First-principles data

amorphous InGaZnO4 of low density (4.75 g/cm³), O atom (bonded to 2 In and 1 Ga; to 3 In and 1 Ga without the defect; 2.63 Å from the defect) at an O vacancy holding two H (charge 0; as two H on metals; the missing O was bonded to 2 In, 1 Ga and 1 Zn; nearest metals In at 2.0 Å, Ga at 2.3 Å, In at 2.5 Å, Zn at 2.5 Å and Zn at 3.4 Å) / LAK on r2SCAN geometries (remark: such values missed their lab check; a learned potential made the glass) / ¹⁷O quadrupolar coupling constant C_Q: 4.88 MHz